## bare W(110) versus methylated amorphous SiO2 (a model of SiOCH), with 2.8 Si-CH3 and 1.4 OH per nm², initial uptake of tetrakis(dimethylamido)hafnium after the inhibitor bis(dimethylamino)dimethylsilane (100 Pa; a full layer wherever it stays), precursor at 10 Pa
transition-state theory on optB88-vdW//r²SCAN+rVV10 (no better than guessing on published processes) results
remark: r2SCAN+rVV10 missed its lab check on sticking probabilities; first steps on ideal surfaces, not a film's selectivity; one patch of a glass that a learned potential made; the slab may have a lower form; this approach missed its lab check on selectivity; uptake on SiOCH is rough; uptake on W(110) may be too high
log10 of the uptake rate on W(110) over that on SiOCH (150 °C): -15.7
log10 of the uptake rate on W(110) over that on SiOCH (250 °C): -12.9
log10 of the uptake rate on W(110) over that on SiOCH (350 °C): -11.1